fluorite-type LaH2 (Fm-3m) was studied in phonons alone in r2SCAN, at 300 K, where its electron λ_mfp (300 K, r2SCAN) equals 8.3 nm. Within phonons alone in r2SCAN, at 300 K, TbGaAl (P6̄m2) is found to have an electron λ_mfp (300 K, r2SCAN) of 6.8 nm. beta1-NiZn was studied in phonons alone in r2SCAN, at 300 K, where its electron λ_mfp (300 K, r2SCAN) equals 28.1 nm. TbCoC₂ (Amm2) was studied in phonons alone in r2SCAN, at 300 K, where its electron λ_mfp (300 K, r2SCAN) equals 5.7 nm. Ti₄B₂C₂O (P6₃/mmc) was studied in phonons alone in r2SCAN, at 300 K, where its electron λ_mfp (300 K, r2SCAN) equals 11.3 nm. Sc₃N₂ (P3̄m1) was studied in phonons alone in r2SCAN, at 300 K, where its electron λ_mfp (300 K, r2SCAN) equals 10.0 nm. rock-salt terbium arsenide was studied in phonons alone in r2SCAN, at 300 K, where its electron λ_mfp (300 K, r2SCAN) equals 27.1 nm. Au2InSb (P-6m2) was studied in phonons alone in r2SCAN, at 300 K, where its electron λ_mfp (300 K, r2SCAN) equals 8.7 nm. Ti₆Os₅Zn (P4/mmm) was studied in phonons alone in r2SCAN, at 300 K, where its electron λ_mfp (300 K, r2SCAN) equals 36.3 nm. Y₂Zn₁₇ (R3̄m) was studied in phonons alone in r2SCAN, at 300 K, where its electron λ_mfp (300 K, r2SCAN) equals 12.4 nm. Within phonons alone in r2SCAN, at 300 K, Lu3MgCu4Sn4 (P-43m) is found to have an electron λ_mfp (300 K, r2SCAN) of 11.0 nm. Within phonons alone in r2SCAN, at 300 K, ScHf4C5 (I4/m) is found to have an electron λ_mfp (300 K, r2SCAN) of 18.6 nm. YGa₂ (P6/mmm) was studied in phonons alone in r2SCAN, at 300 K, where its electron λ_mfp (300 K, r2SCAN) equals 6.1 nm. V₃NiB₅ (Cmcm) was studied in phonons alone in r2SCAN, at 300 K, where its electron λ_mfp (300 K, r2SCAN) equals 7.4 nm. MgZr₃N₄ (P6₃/mmc) was studied in phonons alone in r2SCAN, at 300 K, where its electron λ_mfp (300 K, r2SCAN) equals 10.5 nm. Pt₂WO₄ (C2/c) was studied in phonons alone in r2SCAN, at 300 K, where its electron λ_mfp (300 K, r2SCAN) equals 29.4 nm. Within phonons alone in r2SCAN, at 300 K, Ti4VC5 (I4/m) is found to have an electron λ_mfp (300 K, r2SCAN) of 6.0 nm. ScTiNbB₆ (P6mm) was studied in phonons alone in r2SCAN, at 300 K, where its electron λ_mfp (300 K, r2SCAN) equals 24.5 nm. TbAlB₄ (Cmmm) was studied in phonons alone in r2SCAN, at 300 K, where its electron λ_mfp (300 K, r2SCAN) equals 23.7 nm. Within phonons alone in r2SCAN, at 300 K, HfTiB₄ (Immm) is found to have an electron λ_mfp (300 K, r2SCAN) of 39.3 nm. Zr8C2N3 (C2/m) was studied in phonons alone in r2SCAN, at 300 K, where its electron λ_mfp (300 K, r2SCAN) equals 3.7 nm. Within phonons alone in r2SCAN, at 300 K, YPd₂Sn (Fm3̄m) is found to have an electron λ_mfp (300 K, r2SCAN) of 2.2 nm. B2 nickel monoaluminide (Pm3̄m) was studied in phonons alone in r2SCAN, at 300 K, where its electron λ_mfp (300 K, r2SCAN) equals 18.9 nm. Pt2Ga3 (P-3m1) was studied in phonons alone in r2SCAN, at 300 K, where its electron λ_mfp (300 K, r2SCAN) equals 7.8 nm. Within phonons alone in r2SCAN, at 300 K, TiOs₃B₈ (P6₃/mmc) is found to have an electron λ_mfp (300 K, r2SCAN) of 13.1 nm. Within phonons alone in r2SCAN, at 300 K, Hf₂BeC₂ (R3m) is found to have an electron λ_mfp (300 K, r2SCAN) of 28.6 nm. Ni3CuZn4 (I4/mmm) was studied in phonons alone in r2SCAN, at 300 K, where its electron λ_mfp (300 K, r2SCAN) equals 21.7 nm. Within phonons alone in r2SCAN, at 300 K, Ni₃GaTe₂ (P6₃/mmc) is found to have an electron λ_mfp (300 K, r2SCAN) of 6.3 nm. YRh₃Ga₂ (Imma) was studied in phonons alone in r2SCAN, at 300 K, where its electron λ_mfp (300 K, r2SCAN) equals 6.3 nm. YIn6HfO12 (R-3) was studied in phonons alone in r2SCAN, at 300 K, where its electron λ_mfp (300 K, r2SCAN) equals 17.4 nm. NdPt₃B (P4mm) was studied in phonons alone in r2SCAN, at 300 K, where its electron λ_mfp (300 K, r2SCAN) equals 36.8 nm. SmNiBC (P4/nmm) was studied in phonons alone in r2SCAN, at 300 K, where its electron λ_mfp (300 K, r2SCAN) equals 15.5 nm.